When Ba2HCl2F in P4/nmm is calculated with DFT (r2SCAN), the distance to the next valence band is 0.00 eV.
We ran r²SCAN+rVV10 on BKP$_2$Rb$_2$ in C2/c and found that its mean Bader basin volume (Rb) is 29.5 Å³, its mean Bader basin volume (K) is 23.6 Å³, its mean Bader basin volume (B) is 18.2 Å³ and its mean Bader basin volume (P) is 40.7 Å³.
When CuSb2F12 in P-1 is calculated with r²SCAN+rVV10, the elastic constant (C44) is 13.4 GPa, the elastic constant (C55) is 22.1 GPa, the elastic constant (C66) is 14.9 GPa, the elastic constant (C14) is -0.2 GPa, the elastic constant (C15) is -1.3 GPa and the elastic constant (C16) is -1.6 GPa.
We ran DFT (r2SCAN) on TiNi4Ga in C2/m and found that its mean Bader basin volume (Ti) is 8.9 Å³, its mean Bader basin volume (Ni) is 12.2 Å³ and its mean Bader basin volume (Ga) is 12.3 Å³.
When NbSbSc in I4/mmm is calculated with DFT (r2SCAN), the states at the Fermi level is 0.59 per eV per atom.
When NaYCu2Sb2 in P-3m1 is calculated with DFT (r2SCAN), the unscreened plasma energy of free electrons is 2.34 eV, the least unscreened plasma energy over polarisations is 1.11 eV, the lowest plasmon is 0.71 eV, the width of clear window above plasmon is 0.19 eV, the sunlight absorbed by an opaque piece is 59 % and the daylight through a 10 nm film is 34 %.
We ran DFT (r2SCAN) on La5GaAl2 in I4/mcm and found that its resistivity times mean free path along worst axis is 41.3 ×10⁻¹⁶ Ω m² and its spin polarisation of current is 11 %.
We ran DFT (r2SCAN) on BaGa$_2$Ge$_2$ in Cmcm and found that its nearest neighbours (Ga–Ga) is 2.53 Å, its nearest neighbours (Ge–Ge) is 2.55 Å and its nearest neighbours (Ba–Ge) is 3.36 Å.